DFT results

Tl2ScYTe4 [P2/m, monoclinic], neutral Tl antisite on the Y site (Tl_Y), 32-atom cell by HSE06 hybrid DFT → theoretical widest gap near the Fermi level 0.819 eV, theoretical gap between filled and empty levels 0.000 eV
Cu2SiS3 [Cm], Cl substituting for S (next to 3 Cu and 1 Si), 1 in 18 by r2SCAN meta-GGA → lattice constant a 6.364 Å, lattice constant b 10.92 Å, lattice constant c 6.135 Å, mean distance from the doped site to its 4 nearest neighbours 2.625 Å, change in volume per atom 1.786 %
Sr2Ba2LiB3N6 [Fmmm, orthorhombic] by r2SCAN meta-GGA → theoretical band gap 2.66 eV
Sc2CF2 [P-3m1, trigonal] by HSE06+D3 → theoretical smallest direct gap 2.404 eV
Ga2MgSe2Te2 [P1, triclinic], neutral Ga-site vacancy (V_Ga) (site 1 of 2), 35-atom cell by r2SCAN+D4 → net spin moment of the cell 1 μB, largest spin moment on one atom 0.317 μB
Al2Pd4YCa [P-6m2, hexagonal], (11-20) face, 8.6 Å film by HSE12s → density of states within about 0.2 eV of the Fermi level 0.431 states/eV per atom
Cu2Zn2MnZr [Imm2, orthorhombic] by r2SCAN meta-GGA → volume 14.4 Å³/atom
HfVSe3Te [Cm], sheet, 1 layer by HISS → largest spin moment on one atom 1.910 μB
ordered Pb2SnTe1.5Se1.5 [C2/m, monoclinic] by HSE06 hybrid DFT → density 7.500 g/cm³, mean distance to the nearest neighbour 3.108 Å, lattice constant a 23.13 Å, lattice constant b 4.452 Å, lattice constant c 7.680 Å, β of the conventional cell 109.3 °
Fe3Ir13 [Amm2], neutral Fe-on-Ir antisite (site 3 of 7), 32-atom cell by r2SCAN+rVV10 → density of states within about 0.4 eV of the Fermi level 0.877 states/eV per atom, spin polarisation near the Fermi level 0.95 %, net spin moment of the cell 23.91 μB, largest spin moment on one atom 3.322 μB
Ir2CoMn3Si6 [C2/m, monoclinic] by DFT-LDA → density of states within about 0.4 eV of the Fermi level 0.386 states/eV per atom
BiSc8Sb5 [I-4, tetragonal], Sn atom occupying a Sb lattice site (Sn_Sb) (site 1 of 2), 1 in 10 by DFT (PBEsol) → substitution energy 0.54 eV
Ga2IrO6 [Pnnm, orthorhombic], (100) face, 9.0 Å film by r2SCAN meta-GGA → surface energy 0.85 J/m2
Sn4Rh3 [R-3m, rhombohedral], Co atom occupying a Rh lattice site (Co_Rh) (next to 2 Rh and 6 Sn), 1 in 12 by HSE12s → density of states within about 0.4 eV of the Fermi level 0.353 states/eV per atom
InPdZr6 [I4/mmm, tetragonal], (100) face, 6.6 Å film by HSE06 hybrid DFT (remark: doubtful: it includes the strain energy of another functional's geometry) → surface energy 1.64 J/m2
Al3ZnCa3Ge2 [P31m, trigonal], Cu atom occupying a Ge lattice site (Cu_Ge), 1 in 6 by DFT (PBEsol) → density of states within about 0.4 eV of the Fermi level 0.343 states/eV per atom